{"compound": "Mg2SSe", "space_group": "R-3m, #166", "system": "(0001) in-plane biaxial strain of -1%", "method": "PBEsol", "volume [Å^3/atom]": 18.5}
{"compound": "M'-YTaO4", "system": "(010) in-plane biaxial strain of -0.5%", "method": "r2SCAN+SOC", "strain energy Es [meV per atom]": 0.699, "average in-plane normal stress (+ tensile, − compressive) [GPa]": -1.837}
{"compound": "vacancy-ordered double perovskite Cs2ZrBr6", "method": "r2SCAN", "remark": "without LO-TO splitting", "top zone-centre optical mode [cm-1]": 224}
{"compound": "InNbO4", "space_group": "P2/c", "system": "+1.5% shear strain between [100] and [010]", "method": "r2SCAN", "strain energy Es [meV per atom]": 0.506, "shear stress σs [GPa]": 0.895}
{"compound": "Cs2TeCl2Br4", "space_group": "I4/mmm", "method": "PBEsol", "remark": "without LO-TO splitting", "top zone-centre optical mode [cm-1]": 249}
{"compound": "BeZn2STe2", "space_group": "P6_3mc, #186", "method": "SCAN", "remark": "doubtful: it includes the strain energy of another functional's geometry", "formation enthalpy [eV/atom]": -0.60}
{"compound": "HfAuAgZn", "space_group": "F-43m, #216", "method": "WC", "calculated bandgap energy [eV]": 0.00}
{"compound": "RhCu2In", "space_group": "P4/mmm, #123", "method": "SCAN", "DOS within ~0.2 eV of EF [states/eV per atom]": 0.228, "mean carrier speed at the Fermi energy [10⁵ m/s]": 6.961}
{"compound": "1T-PdTe2", "system": "-2.25% strain along the [0001] axis, no transverse cell relaxation", "method": "PET-OMat-S (machine-learned potential)", "remark": "without LO-TO splitting", "top zone-centre optical mode [cm-1]": 178}
{"compound": "Al4P2AsSb", "space_group": "Pmm2, #25", "method": "HSE06@PBE", "calculated min. direct gap [eV]": 1.360}
{"compound": "Pd2CuAl3", "space_group": "P-3m1, #164", "method": "r2SCAN", "electron-phonon resistivity at 300 K [μΩ·cm]": 7.1}
{"compound": "B2 PdAl", "space_group": "Pm-3m, #221", "method": "HISS", "volume [Å^3/atom]": 14.1}
{"compound": "LaAg2SnGe", "space_group": "I4mm, #107", "method": "PET-OMat-S (machine-learned potential)", "elastic modulus C44 [GPa]": 37.28, "isotropic Poisson ratio (VRH)": 0.306, "speed of sound (longitudinal, polycrystalline) [km/s]": 3.794, "polycrystalline transverse sound velocity [km/s]": 2.006, "Debye characteristic temperature from elastic data [K]": 234.2}
{"compound": "Ni5AlAs", "space_group": "P4/mmm, #123", "method": "HSE06", "remark": "doubtful: it includes the strain energy of another functional's geometry", "formation enthalpy [eV/atom]": -0.42}
{"compound": "Fe7Al2", "space_group": "P-3m1, #164", "system": "(0001) in-plane biaxial strain of +3.6%", "method": "HSE12s", "DOS within ~0.2 eV of EF [states/eV per atom]": 0.407, "spin polarization ratio near the Fermi energy [%]": -45.45, "maximum local spin moment [μB]": 3.400, "strain energy Es [meV per atom]": 14.78, "average in-plane normal stress (+ tensile, − compressive) [GPa]": 6.793}
{"compound": "Zr3S4Te2", "space_group": "P3m1, #156", "method": "r2SCAN+D3(BJ)", "lowest zone-center optical phonon frequency (negative if imaginary) [cm-1]": 20.45}
{"compound": "RuB", "space_group": "P63/mmc", "method": "HSE06", "calculated bandgap energy [eV]": 0.00}
{"compound": "Co2Ni2AsP", "space_group": "Imma", "method": "MACE-MPA-0 (machine-learned potential)", "max. Γ phonon freq. (computed cell) [cm-1]": 428.7}
{"compound": "Zr5ScRu2Pt4", "space_group": "I4mm, #107", "method": "PBEsol", "K0 [GPa]": 179}
{"compound": "Ba2Ag2In", "space_group": "Immm", "method": "r2SCAN+SOC", "formation enthalpy [eV/atom]": -0.38}
{"compound": "NaLaS2", "space_group": "R-3m, #166", "method": "MS0", "calculated min. direct gap [eV]": 3.459}
{"compound": "monoclinic ZnWO4", "system": "under uniaxial strain of -1.2% in the [001] direction", "method": "PBEsol", "lowest zone-center optical phonon frequency (negative if imaginary) [cm-1]": 87.38, "mean electronic dielectric constant ε∞": 5.407, "mean long-wavelength refractive index": 2.325, "experiment": "unstrained ZnWO4 (P2/c): refractive index 2.19 (single crystal, at 633 nm)"}
{"compound": "Cu2SnSTeSe", "space_group": "P2_1, #4", "method": "AM05", "remark": "doubtful: it includes the strain energy of another functional's geometry", "formation enthalpy [eV/atom]": -0.19}
{"compound": "Ca2Rh3Ni", "space_group": "R-3m, #166", "method": "r2SCAN+rVV10", "volume [Å^3/atom]": 16.7}